Simulation summary

With rev-vdW-DF2, we obtain for the band of the torsion of OH2 bonded to Al (mixed with the Al-O stretch of OH bonded to Al; bend of OH bonded to Al; one mode per cell) on AlN(0001), with OH on three in four of the top Al atoms and H2O on the rest (1.0 nm² cell) (remark: not checked against measurements; the slab has an unscreened polarization field) an out-of-plane IR intensity per cell of 30 km/mol.
With r²SCAN+rVV10 on rescaled rev-vdW-DF2 geometries, we obtain for the PtSi(011) slab with one P atom substituted at the Pt site 4.0 Å below its Si-terminated surface (cell edges b₀ < a₀ < c₀) (remark: the same calculation in rev-vdW-DF2 missed its lab check on pure metals) a ΔE for host + PH3(g) → host with P in place of one Pt + 3/2 H2(g) + Pt(s) of 2.72 eV.
With r²SCAN+rVV10, we obtain for a single Cu adatom on Ru(0001) with 0.25 ML Zr substituted into the top layer (remark: the added element's arrangement is assumed) a shortest distance to an Ru atom at the transition state of the lowest-barrier hop of 2.32 Å, a h_TS of the easiest hop (zero at the clean surface's outermost atom) of 1.74 Å, a net Bader charge at the saddle point of the lowest-energy hopping path of -0.16 e and a magnitude of the adatom's Hirshfeld spin moment at the transition state of the lowest-barrier hop of 0.00 Bohr magnetons.
With PBEsol ΔSCF on r²SCAN+rVV10 geometries, we obtain for a C atom (in C5H15N2Si; bonded to 3 H and N; one of 4 alike) of the adsorbed product of the step O-H* + SiMe2(NMe2)2 → O-SiMe(NMe2)2* + CH4 on a-SiO2 (4.1 OH/nm²) (adsorbed at an areal density of 0.69/nm²) (remark: its lab check passed, but had no case like this; one small patch, and a learned potential made the glass; the surface is metastable, as it has a lower form; the product may have lower forms) a C 1s BE (vs. E_vac of the adsorbate-free surface, one-point calibration to experiment) of 290.86 eV.
With r²SCAN-D4//ωB97X-D3(BJ), we obtain for gaseous BCl(NMe2)2 (name: chlorobis(dimethylamino)borane) (remark: this method's mean absolute error is over its lab check's limit) a vertical IP of 7.72 eV.
With HSE06 on r²SCAN geometries, we obtain for a Zn atom (bonded to 4 O; to 5 O without the defect; 2.41 Å from the defect) at interstitial H (charge -1; as a hydroxyl; nearest metals Zn at 2.4 Å, Zn at 2.4 Å, Zn at 2.4 Å, Zn at 2.9 Å and Zn at 3.0 Å) in InGaZnO4 with an amorphous structure (remark: such values missed their lab check; a learned potential made the glass; metals trap two of the electrons, and in HSE06 such forms are almost never as stable as charge +1; includes a lasting rearrangement of the glass; the sign means little, as η is near 1) a ⁶⁷Zn C_Q of -16.8 MHz.
With rev-vdW-DF2, we obtain for an individual Rh atom on an uncovered ZrN(100) substrate (remark: the same calculation in r2SCAN+rVV10 missed its lab check on metal adatoms; the program warned about an electronic state) an atomic adsorption energy with respect to the isolated atom (negative means binding) of -4.902 eV.
With RPBE//r²SCAN+rVV10, we obtain for the reaction Ga* + F* + Hacnac(g) → Ga(acnac)* + HF(g) (acnac = 4-iminopent-2-en-2-olate) at a top Ga atom (originally bonded to 3 F and 2 O) on β-Ga2O3(010) slab with a fluorinated surface holding 11.6 F per nm² (surface area of 1.37 nm² per cell) (remark: not checked against measurements; the surface is metastable, as it has a lower form) a reaction energy of ligand uptake of -0.30 eV.
With PBE0-D3(BJ) on r²SCAN+rVV10 geometries, we obtain for the reaction Si-O + NH3 → Si-NH2 + H-O of one molecule with one Si-O bond in amorphous-phase Al2SiO5 (local environment of one typical 1.66 Å bond: 4 O around the attacked Si, 1 Si and 2 Al around the leaving O, whose remaining bonds make 106° and 116° with that bond) (remark: not checked against measurements; a learned potential made the glass; other bonds change too; the search is unsure in glasses with a metal) an initial-state energy (molecule next to the bond) referenced to the free gas and the bare glass of -0.72 eV.
With r2SCAN, we obtain for a pair made of N incorporated on the O sublattice and C incorporated on the O sublattice in bixbyite In2O3 (charge +3, C1 symmetry, local vibrational mode: the 5th highest of 7) (remark: its lab check passed, but had no case like this) a harmonic ¹⁴N → ¹⁵N isotope shift for the defect N atom of -14.6 cm^-1 and a ¹²C→¹³C isotope shift of the harmonic frequency for the defect's C atom of -1.8 cm^-1.
Calculations on the Σ3 (55-1)/(117)[1-10] asymmetric tilt grain boundary in fcc Ir with PBEsol + spin-orbit coupling + Landauer transport (remark: the same calculation in r2SCAN missed its lab check; may not be converged) yield an ASR (area-specific resistance) of 0.465 fΩ m², an electron reflection coefficient R (mean), (55-1) side incidence of 46.9 %, an electron reflection coefficient R (mean), (117) side incidence of 47.5 % and a Landauer conductance per unit area of 1.015 ×10¹⁵ S/m².
Calculations on an O atom (bonded to 2 In, 1 Ga and 1 Zn at 1.98 to 2.22 Å) in amorphous In-Ga-Zn oxide (In:Ga:Zn = 2:2:1) (defect-free, quenched sample 6) with r2SCAN (remark: such values missed their lab check; a learned potential made the glass) yield a ¹⁷O quadrupolar coupling constant C_Q of -2.45 MHz and an electric-field-gradient (EFG) asymmetry η of 0.65.
Calculations on HI on oxygen-covered, Al-terminated θ-CuAl2(001) (O coverage 13.7 nm⁻²) (in-plane cell area 1.46 nm²) with rev-vdW-DF2 (remark: this method missed its lab check on clean surfaces; the surface itself rearranges; the layer rearranges into a lower form than its reference; an adsorbed state may be short-lived; the layer has a lower arrangement that the search missed; may include a further rebuilding of the surface; it binds differently on the clean surface) yield an E_ads − E_ads(clean surface), positive if weaker of 0.40 eV.
Calculations on NiCuSb2 (P-3m1) with PBEsol + Boltzmann transport (remark: the same calculation in r2SCAN missed its lab check) yield an a-axis electron mean free path at 295 K, ρλ/ρ_ph of 13.3 nm, an electron mean free path λ along c at 295 K, from the ρλ product and the phonon-limited resistivity of 11.7 nm, a current-weighted electron mean free path along the a axis at 295 K of 14.1 nm and a λ_e along c (current-weighted, T = 295 K) of 13.0 nm.
Calculations on a freestanding (110)-oriented rutile TiO2 (P42/mnm) film 6 cation layers thick (unpassivated) with r²SCAN+rVV10 (remark: not checked against measurements; the k-mesh can miss a band edge) yield an EA (bulk band edge, mean of both faces) of 5.26 eV.
With PBEsol, we obtain for the band of the O-H stretch of weakly hydrogen-bonded OH bonded to two Al (mixed with the O-H stretch of OH bonded to two Al; one mode per cell) at the reacting site after the step O-H* + SiH2Cl2 → O-SiH2Cl* + HCl on hydroxylated α-Al2O3(0001), with 15.3 bridging OH per nm² (1.4 nm² cell) (remark: not checked against measurements; the product may have lower forms) an out-of-plane IR intensity per cell of 99 km/mol.
With HSE06 on r²SCAN geometries, we obtain for a Zn atom (neighbours O at 1.97, 1.98, 1.98 and 2.00 Å; nearest metal Zn at 2.79 Å; 3.03 Å from the defect) at interstitial H (charge 0; as H on metal; nearest metals Zn at 1.7 Å, Zn at 1.7 Å, Ga at 2.9 Å, Zn at 3.0 Å and Zn at 3.1 Å) in gallium zinc oxide (amorphous, 1 Ga per 5 Zn) (remark: a learned potential made the glass; the structure isn't a minimum in HSE06; the isotropic part lacks core polarization; this form is never the stable one in HSE06) an A_iso(⁶⁷Zn) of -9.8 MHz, a smallest-magnitude principal value of the ⁶⁷Zn hyperfine tensor of -8.8 MHz, a principal value of A(⁶⁷Zn) with the second-largest magnitude of -9.7 MHz and a largest-magnitude principal component of the zinc-67 hyperfine interaction of -10.9 MHz.
With ωB97X-D3(BJ), we obtain for gaseous In(SH)⁻ (doublet, anion of: (sulfanyl)indium) an ω_harm (mode 1 of 3, numbered by increasing wavenumber) of 251 cm^-1, an ω_harm (mode 2 of 3, numbered by increasing wavenumber) of 456 cm^-1 and an ω_harm (mode 3 of 3, numbered by increasing wavenumber) of 2744 cm^-1.
Calculations on the saddle point for the gas-phase Rh(CH2CHCH2)3 + N2H4 → Rh(CH2CHCH2)2(NH2NH) + CH3CHCH2 protonolysis reaction (singlet PES) with ωB97X-D3(BJ) yield a bond-forming H···C distance of 1.30 Å and a Mayer bond order of the forming H-C bond of 0.65.
Calculations on the reaction C2H2(g) → C2H2* (addition to dangling bonds; one C atom bonds to each site) at the two atoms of one dimer (bare Si and bare Si) on clean Si(001)-2x1 (A = 2.36 nm² per surface cell) with RPBE//r²SCAN+rVV10 (remark: not checked against measurements) yield a reaction energy from separated reactants to product of -2.34 eV.
Calculations on the reaction Ru(tmm)(CO)3 → Ru(tmm)(CO)2* + CO* (Ru(tmm)(CO)3 = tricarbonyl(trimethylenemethane)ruthenium) at a full inhibitor layer of trichloro(propyl)silane (bound by Si(nPr)Cl3 → SiC3H7Cl2* + Cl*; 2.0 per nm²), less one molecule per cell, on bare Cu(111) slab (10 Pa gas pressure, 1.48 nm² cell) with transition-state theory on r²SCAN+rVV10 (remark: not checked against measurements; a higher saddle may lie on the way; the inhibitors move aside, over an unknown barrier; with estimated vibrations) yield an E_a(from adsorbed state, 250 °C) in the Arrhenius rate law of 0.46 eV, a log₁₀ of the Arrhenius prefactor for the surface reaction starting from the adsorbed state, in s⁻¹, at 250 °C of 13.1, a log10 of the rate constant from the adsorbed state in s⁻¹ at 250 °C of 8.6, a log10 k_r (reverse reaction, k_r in s⁻¹) at 250 °C of 6.9 and a log10 of the site-normalised forward rate (s⁻¹) at 250 °C, reverse step neglected of 4.2.
Calculations on a pair made of Ti incorporated on the Hf sublattice and N incorporated on the O sublattice in m-HfO2 (C1-symmetric defect at the 3-fold O site, q = +3) with r2SCAN (remark: the structure may be metastable in r2SCAN) yield an average N–O bond length over 2 bonds to the defect N of 1.446 Å and a net spin magnetic moment of 0 Bohr magnetons.
With HSE06 on r²SCAN geometries, we obtain for an In atom (neighbours O at 1.98, 2.10, 2.10, 2.28 and 2.56 Å; nearest metal Ga at 3.08 Å; 2.72 Å from the defect) at an O vacancy holding one H (charge 0; as H on metal; the missing O was bonded to 3 In and 1 Ga; nearest metals In at 2.2 Å, Ga at 2.5 Å, In at 2.7 Å, In at 2.9 Å and Zn at 3.4 Å) in amorphous In-Ga-Zn-O (In:Ga:Zn = 5:1:6) (remark: a learned potential made the glass; it may ionize in a larger cell; this form is never the stable one in HSE06) an integrated s spin density within the atom's PAW sphere of 0.003 electrons, an on-site p spin magnetisation within the PAW radius of 0.001 electrons and a d-orbital spin population in the atom's PAW sphere of 0.000 electrons.
Calculations on gaseous AlF(OH) (name: fluoro(hydroxo)aluminium) with CCSD(T)//ωB97X-D3(BJ) (remark: not checked against measurements) yield a vertical IP of 8.79 eV, a first adiabatic ionization energy of 7.91 eV, a vertical electron affinity EA_v of 1.44 eV, an EA_ad of 1.70 eV and a vertical detachment energy of the anion of 1.98 eV.
Calculations on the homogeneous gas reaction MoOCl4 + HCl → Mo(OH)Cl5 (addition route) with ωB97X-D3(BJ) yield a change in entropy from reactants to products at 298 K and 1 bar of -133.4 J/(mol K) and a ZPE contribution to the enthalpy of reaction of 12.1 kJ mol⁻¹.
Calculations on the gas-phase reaction AlHMe2 + H2O → AlHMe(OH) + CH4 with CCSD(T)//PBE0-D3(BJ) (remark: not checked against measurements) yield a ΔH(298 K) of reaction of -146.7 kJ mol⁻¹.
With B3LYP-D4/C-PCM, we obtain for the wet-etch step in which aqueous F⁻ breaks the Ge-H bond of the germanium model cluster GeH(GeH3)2-H (reactants plus 4 explicit H2O, etchant conc. 1 M, direct non-adduct route) (remark: this method missed its lab check; ωB97M-V's barriers for Ge and SiGe are far above those from measured etch rates) a free energy difference at 25 °C between the two points that fix the ωB97M-V barrier (upper minus lower) of 167.2 kJ mol⁻¹.
Calculations on interstitial Al in β-Si3N4 (P63/m) (charge +3, no free-carrier scattering, averaged over directions) with HSE06 (partly with r²SCAN force constants) + T-matrix and Boltzmann transport (remark: the same calculation in r2SCAN missed its lab check on dopants that give free carriers; the defect's scattering is probably a little low; this method makes the pure crystal's conductivity far too high; a defect's relative effect may be much too large) yield a defect density threshold for 10% suppression of κ_ph at room temperature of 8.7e+18 per cm³ and a defect density threshold for 50% suppression of κ_ph at room temperature of 1.4e+20 per cm³.
With scalar-relativistic r²SCAN, we obtain for an isolated system of one neutral xenon atom and one neutral platinum atom (lowest electronic state found, interaction energy divided by the bare nuclear Coulomb repulsion) (remark: not checked against measurements; lacks spin-orbit coupling, which matters here) a Coulomb screening function at an internuclear distance of 2 Å of 7.04e-05, a Coulomb screening function at an internuclear distance of 2.2 Å of -9.53e-08 and a Coulomb screening function at an internuclear distance of 2.4 Å of -1.99e-05.
With PBE0-D3(BJ)//ωB97X-D3(BJ), we obtain for the gas-phase ion-pair formation e⁻ + GeH3(OtBu) → GeH2(OtBu)⁺ + H⁻ + e⁻ (remark: not checked against measurements) a thermodynamic threshold energy at 0 K of 9.75 eV.
With ωB97X-D3(BJ), we obtain for gaseous MoO2(NEt2) (name: (diethylamido)dioxomolybdenum) a centre-to-ligand Mo–O distance of 1.689 Å, a R_Mo–N of 1.924 Å, a smallest N–Mo–O valence angle of 117 deg, a widest angle at molybdenum between Mo–N and Mo–O bonds of 122 deg and an O–Mo–O angle of 117 deg.
Calculations on the gas-phase reaction Al(iPr-amd)(CH3)2 → Al(CH3)2 + iPr-amd (iPr-amd: N,N'-diisopropylacetamidinate) with rev-vdW-DF2//PBE0-D3(BJ) (remark: not checked against measurements) yield an enthalpy change for the reaction at 298 K of 475.7 kJ mol⁻¹.